{"compound": "SnGeHf2Br12", "space_group": "C2/m", "method": "r2SCAN+rVV10", "remark": "doubtful", "hole conductivity effective mass (directional harmonic mean) [m0]": 0.480}
{"compound": "Ba4Ca5Se3Te6", "space_group": "C2", "method": "HSE06", "hole conductivity effective mass (directional harmonic mean) [m0]": 0.409, "enthalpy of mixing ΔH_mix from the P-3m1 end members Ca3SeTe2 and Ba3SeTe2 [meV per atom]": 48.89}
{"compound": "Y2CBr2", "space_group": "R-3m", "system": "2D slab, 1-layer-thick film", "method": "r2SCAN+D3(BJ)", "remark": "doubtful", "hole conductivity effective mass (directional harmonic mean) [m0]": 0.809}
{"compound": "Cs2GeCl4Br2", "space_group": "I4/mmm", "method": "AM05", "remark": "doubtful", "hole conductivity effective mass (directional harmonic mean) [m0]": 1.592}